LAK ΔSCF on r2SCAN geometries run on amorphous gallium zinc oxide with an atomic Ga:Zn ratio of 5:1, Ga atom (neighbours O at 1.83, 1.83, 1.87 and 1.90 Å; nearest metal Ga at 2.89 Å; 3.46 Å from the defect) at interstitial H (charge +1; as a hydroxyl; nearest metals Ga at 2.3 Å, Ga at 2.4 Å, Ga at 2.6 Å, Zn at 2.6 Å and Ga at 3.1 Å) (remark: not checked against measurements; a learned potential made the glass; without the cell's charged background, about 0.2 eV higher per unit of positive charge) finished: Ga 2p XPS binding energy shift vs. the mean over Ga atoms in the defect-free film = 0.68 eV
HSE06 ΔSCF on r2SCAN geometries run on amorphous In-Ga-Zn oxide (In:Ga:Zn = 2:3:1), Ga atom (neighbours O at 1.79, 1.84, 1.88 and 1.89 Å; nearest metal Ga at 2.96 Å; 1.93 Å from the defect) at an O vacancy (charge +2; the missing O was bonded to 1 In and 2 Ga; nearest metals Ga at 1.9 Å, Ga at 2.3 Å, In at 2.5 Å, In at 3.0 Å and Ga at 3.2 Å) (remark: not checked against measurements; a learned potential made the glass; without the cell's charged background, about 0.2 eV higher per unit of positive charge) finished: Ga 2p XPS binding energy shift vs. the mean over Ga atoms in the defect-free film = 0.37 eV
HSE06 ΔSCF on r2SCAN geometries run on amorphous In-Ga oxide (In:Ga = 1:5), Ga atom (with a share of the trapped electrons; neighbours O at 1.90, 1.96 and 2.08 Å; nearest metal In at 2.66 Å; 1.69 Å from the defect) at an O vacancy holding one H (charge -1; as H on metal; the missing O was bonded to 1 In and 2 Ga; nearest metals Ga at 1.7 Å, In at 1.9 Å, Ga at 2.1 Å, Ga at 3.1 Å and Ga at 3.6 Å) (remark: not checked against measurements; a learned potential made the glass; metals trap two of the electrons, and in HSE06 such forms are almost never as stable as charge +1; without the cell's charged background, about 0.2 eV higher per unit of positive charge) finished: Ga 2p XPS binding energy shift vs. the mean over Ga atoms in the defect-free film = -0.19 eV
r2SCAN ΔSCF run on amorphous In-Ga oxide (In:Ga = 1:2), Ga atom (neighbours O at 1.84, 1.95, 1.99 and 2.02 Å; H at 1.71 Å; nearest metal Ga at 2.97 Å; 1.71 Å from the defect) at an O vacancy holding one H (charge +1; as H on metal; the missing O was bonded to 3 In and 1 Ga; nearest metals Ga at 1.9 Å, In at 2.1 Å, In at 2.3 Å, In at 2.7 Å and In at 3.6 Å) (remark: not checked against measurements; a learned potential made the glass; without the cell's charged background, about 0.2 eV higher per unit of positive charge) finished: Ga 2p XPS binding energy shift vs. the mean over Ga atoms in the defect-free film = 0.43 eV
LAK ΔSCF on r2SCAN geometries run on amorphous In-Ga oxide (In:Ga = 1:1), Ga atom (with a share of the trapped electrons; neighbours O at 1.85, 1.87 and 1.94 Å; nearest metal Ga at 2.45 Å; 1.4 Å from the defect) at an O vacancy (charge 0; the missing O was bonded to 3 Ga; nearest metals Ga at 1.4 Å, Ga at 1.9 Å, Ga at 2.3 Å, In at 3.4 Å and Ga at 3.7 Å) (remark: not checked against measurements; a learned potential made the glass) finished: Ga 2p XPS binding energy shift vs. the mean over Ga atoms in the defect-free film = -0.83 eV
HSE06 ΔSCF on r2SCAN geometries run on amorphous In-Ga-Zn-O (In:Ga:Zn = 10:1:1), Ga atom (neighbours O at 1.81, 1.85, 1.86 and 1.87 Å; nearest metal In at 3.11 Å), defect-free, quenched sample 5 (remark: not checked against measurements; a learned potential made the glass) finished: Ga 2p XPS binding energy shift vs. the mean over Ga atoms in the defect-free film = 0.07 eV